First-principles data

crystal; space group; system; theory; remark; result
AuPd5; C2/m; Au_Pd (q = 0) (site 3 of 3), 36 atoms per supercell; hybrid DFT (HSE06); -; density of states within about 0.4 eV of the Fermi level 1.107 states/eV per atom
Mg4LaCu; P-62m; Ca substituting for Mg (next to 2 Cu, 2 La and 8 Mg), 1 in 24; MACE-MPA-0 (machine-learned potential); -; substitution energy 0.5 eV
Al3Sc4N7; Cm; V_Al (q = 0) (site 1 of 3), 42 atoms per supercell; DFT (r2SCAN); doubtful: the moment doesn't fit the electron count, so bands are partly filled on this k-mesh; "net spin moment of the cell 2.036 μB; largest spin moment on one atom 0.312 μB"
InScN2; P-4m2; V_Sc (q = 0), 32 atoms per supercell; DFT-PBEsol; -; "net spin moment of the cell 3 μB; largest spin moment on one atom 0.525 μB"